Simulation summary

Compound & Space group & Theory & Remark & Result \\
\hline
BaRuSn4 & No. 140 & DFT (r2SCAN) & - & average Bader charge of Ba 1.26 e; average Bader charge of Ru -0.83 e; average Bader charge of Sn -0.11 e \\
Ba3BiP & No. 62 & r2SCAN+rVV10 & - & B0 29 GPa \\
MgIn3 & No. 139 & DFT (r2SCAN) & - & B0 45 GPa \\
MgCoP2O7 & No. 2 & r2SCAN+U & - & average Bader charge of Mg 1.79 e; average Bader charge of Co 1.48 e; average Bader charge of P 3.90 e; average Bader charge of O -1.58 e \\
LiGaSnO4 & No. 74 & DFT (r2SCAN) & - & calculated smallest direct gap 3.49 eV; calculated E_gap with SO coupling 3.49 eV \\
Ca2Mn2Ni15 & No. 166 & DFT (r2SCAN) & - & Fermi-level DOS projected onto Ca 3d orbitals (per eV per Ca atom) 0.17; Fermi-level DOS projected onto Mn 3d orbitals (per eV per Mn atom) 0.27; Fermi-level DOS projected onto Ni 3d orbitals (per eV per Ni atom) 1.00 \\
CsIrS2 & No. 166 & DFT (r2SCAN) & - & volume 22.4 A^3/atom \\
C5H5Br3GaN & No. 14 & DFT (r2SCAN) & - & r2SCAN gap without SOC 3.93 eV \\
Y3Ir2Sn4 & C2/m & DFT (r2SCAN) & metallic, and in good metals electrons carry most of the heat & ratio of bulk to shear moduli (K/G) 2.19; longitudinal sound velocity vL 4.02 km s⁻¹; shear wave velocity 2.14 km s⁻¹; vm 2.39 km s⁻¹; θ_Debye 248 K; κ_min 0.56 W m⁻¹ K⁻¹ \\
Ni3Sn-type La3Al & No. 194 & DFT (r2SCAN) & - & interband ε2 at 0.5 eV 60; interband ε2 at 0.75 eV 43; interband ε2 at 1 eV 37; interband ε2 at 1.25 eV 37; interband ε2 at 1.5 eV 41; interband ε2 at 2 eV 27 \\
Ba2PtUS6 & No. 87 & hybrid DFT (HSE06) & - & calculated smallest direct gap 1.91 eV; calculated E_gap with SO coupling 1.56 eV; calculated direct band gap with SOC 1.70 eV \\
AgAu6Sn & No. 187 & DFT (r2SCAN) & - & perceptual lightness L* 89; CIELAB a* -1; CIE b* 14; C* (CIELAB color) 14 \\
GdPtCrO6 & P-31c & DFT (r2SCAN) & - & first-neighbor distance r(Cr–O) 1.88 Å; first-neighbor distance r(Pt–O) 1.98 Å; first-neighbor distance r(Gd–O) 2.33 Å \\
AcPdSi3 & I4mm & DFT (r2SCAN) & - & reflectance trough wavelength 630 nm; dip reflectance 52 % \\
Rb3AcNb2O8 & No. 164 & r2SCAN shifted to the HSE06 gap & - & refractive index at 589 nm (E ⊥ c) 1.77; n (E ∥ c, λ = 589 nm) 1.83 \\
In2HfF6 & No. 164 & r2SCAN+rVV10 & - & calculated direct band gap with SOC 3.86 eV \\
Na2Bi2PaSe6 & No. 12 & r2SCAN+rVV10 & - & volume 28.5 A^3/atom \\
Ba2In3Sn2 & C2/m & DFT (r2SCAN) & - & mean ε2 over 800–2500 nm (interband only, no Drude term) 35 \\
Y2RhAu3Al4 & P-4m2 & DFT (r2SCAN) & - & R at λ = 450 nm 44 %; R at λ = 550 nm 47 %; R at λ = 633 nm 57 %; R at λ = 650 nm 59 % \\
Ba2Sr5 & No. 12 & DFT (r2SCAN) & - & modulus of rigidity 5.7 GPa; Young's modulus E 14.5 GPa; Poisson's ratio ν 0.27; D_calc 2.90 g cm⁻³; modulus of hydrostatic compression 10.4 GPa; universal anisotropy index A^U 5.0 \\
ZnMn3(P2O7)2 & No. 14 & r2SCAN+U & - & average Bader volume of Zn 10.7 Å3; average Bader volume of Mn 10.0 Å3; average Bader volume of P 2.8 Å3; average Bader volume of O 14.0 Å3 \\
Ba2EuO4 & No. 139 & hybrid DFT (HSE06) & - & calculated Eg 0.00 eV \\
Zr5Ru4Ga & No. 123 & DFT (r2SCAN) & - & real part of the dielectric function at 633 nm 4.6; ε″(633 nm) 27 \\
Hf2NbC2 & No. 15 & DFT (r2SCAN) & - & elastic constant C44 128 GPa; elastic constant C55 174 GPa; elastic constant C66 107 GPa; elastic constant C15 -24.2 GPa; elastic constant C25 2.5 GPa; elastic constant C35 -0.6 GPa \\
Ti6Ga2N & No. 123 & DFT (r2SCAN) & - & density of states at the Fermi energy 0.80 per eV per atom \\
YbCu2Ge2 & No. 139 & DFT (r2SCAN) & - & average Bader charge of Yb 1.46 e; average Bader charge of Cu -0.14 e; average Bader charge of Ge -0.59 e \\
PtRh5Te12 & C2/m & r2SCAN+rVV10 & - & average Bader volume of Pt 20.6 Å3; average Bader volume of Rh 17.5 Å3; average Bader volume of Te 28.7 Å3 \\
MgHfNi2Bi2 & No. 122 & hybrid DFT (HSE06) & - & calculated smallest direct gap 0.28 eV; calculated E_gap with SO coupling 0.24 eV; calculated direct band gap with SOC 0.29 eV \\
Na4Cu3FeO8 & R-3m & r2SCAN+U & - & hole effective mass in the ab plane 2.3 m_e \\
Sr3CaF8 & I4/mmm & DFT (r2SCAN) & - & elastic constant C11 136 GPa; elastic constant C12 48.5 GPa; elastic constant C13 48.2 GPa; elastic constant C33 136 GPa; elastic constant C44 32.6 GPa; elastic constant C66 32.4 GPa \\
La2MgCoSb & No. 123 & r2SCAN+rVV10 & - & ΔEf -0.54 eV atom⁻¹ \\
BaFeAtO6 & No. 149 & r2SCAN+U & - & electron effective mass m* 0.86 m_e \\